compound	space group	system	method	result	experimental value
rock-salt ZrN	Fm-3m	-	PBE	mean density of states in a window of roughly ±0.2 eV centred on E_F 0.342 states/eV per atom; average band velocity magnitude at E_F 9.986 10⁵ m/s; G_Hill 148.5 GPa; polycrystalline Young's modulus (Hill) 371.9 GPa; C11 533.8 GPa; C12 108.6 GPa	shear modulus 160 GPa, Young's modulus 510 GPa (fcc), C11 471 GPa (rock salt), C12 88 GPa (rock salt)
ZrSeTe	-	isolated sheet	WC	mean density of states in a window of roughly ±0.2 eV centred on E_F 0.275 states/eV per atom	-